{"formula": "CsNaSeF6", "sg": "#149", "case": "(0001) plane strained biaxially by +2%, remaining dimensions unchanged", "xc": "r2SCAN meta-GGA", "theoretical band-gap energy [eV]": 4.8}
{"formula": "B11 TiAu", "xc": "rMS-RPBEl", "theoretical band-gap energy [eV]": 0.0}